Q: What does r²SCAN give for LiRuGa2 (Fm-3m, No. 225)?
A: The median-to-maximum ratio of the plasma frequencies along the three principal axes is 1, the mean interband contribution to Im ε between 800 and 2500 nm is 27.8, the average 700–1350 nm optical absorption per particle volume for a small spherical nanoparticle in water is 5.2 μm² per μm³ and the average 400–700 nm optical absorption per particle volume for a small spherical nanoparticle in water is 20.6 μm² per μm³.

Q: What does r²SCAN give for Cs2In3 (I4/mmm, No. 139) (remark: only rough, in a semimetal)?
A: The median-to-maximum ratio of the plasma frequencies along the three principal axes is 1.

Task: estimate the GGA-PBEsol result for LiSr2Rh (Fm-3m) (wavelength: 633, thickness: 10) (remark: only rough, in a semimetal).
Answer: median-to-maximum ratio of the plasma frequencies along the three principal axes 1

Task: estimate the r²SCAN result for LiAuSb (F-43m).
Answer: median-to-maximum ratio of the plasma frequencies along the three principal axes 1 and a* minus b* in the CIE L*a*b* colour space -44

Task: estimate the r2SCAN+rVV10 result for Ca2HgN (R-3m, No. 166).
Answer: median-to-maximum ratio of the plasma frequencies along the three principal axes 1

Q: What does r2SCAN+rVV10 give for KNa2Bi3 (Pmmm, No. 47)?
A: The median-to-maximum ratio of the plasma frequencies along the three principal axes is 0.56.

Task: estimate the r²SCAN result for LiPtAs (F-43m, No. 216).
Answer: median-to-maximum ratio of the plasma frequencies along the three principal axes 1, mean interband contribution to Im ε between 800 and 2500 nm 18.0, average 700–1350 nm optical absorption per particle volume for a small spherical nanoparticle in water 2.6 μm² per μm³ and average 400–700 nm optical absorption per particle volume for a small spherical nanoparticle in water 43.1 μm² per μm³

Task: estimate the r2SCAN+rVV10 result for WC-type OsB.
Answer: median-to-maximum ratio of the plasma frequencies along the three principal axes 1

Task: estimate the r²SCAN result for Li15Cu8Si8 (R-3m, No. 166).
Answer: median-to-maximum ratio of the plasma frequencies along the three principal axes 1

Task: estimate the r²SCAN result for SrYS2 (R-3m, No. 166).
Answer: median-to-maximum ratio of the plasma frequencies along the three principal axes 1, mean interband contribution to Im ε between 800 and 2500 nm 10.1, average 700–1350 nm optical absorption per particle volume for a small spherical nanoparticle in water 19.6 μm² per μm³ and average 400–700 nm optical absorption per particle volume for a small spherical nanoparticle in water 26.0 μm² per μm³

Task: estimate the r²SCAN result for BaNb2O5 (I-4m2, No. 119).
Answer: median-to-maximum ratio of the plasma frequencies along the three principal axes 1, mean interband contribution to Im ε between 800 and 2500 nm 2.1, average 700–1350 nm optical absorption per particle volume for a small spherical nanoparticle in water 24.8 μm² per μm³ and average 400–700 nm optical absorption per particle volume for a small spherical nanoparticle in water 18.7 μm² per μm³

Task: estimate the r2SCAN+rVV10 result for B2 PdAl.
Answer: median-to-maximum ratio of the plasma frequencies along the three principal axes 1